Calculations on Nb substituting for one Ta atom at a depth of 4.2 Å in Si-terminated TaSi2(10-12) with rev-vdW-DF2 yield a height of Nb above the clean surface's top atoms of -4.16 Å, a displacement of Nb from the lattice site of 0.00 Å, a distance from Nb to the nearest Si of 2.61 Å, a distance from Nb to the nearest Ta of 3.19 Å, a Bader charge of Nb of 0.78 e and a largest displacement of a host atom of 0.01 Å.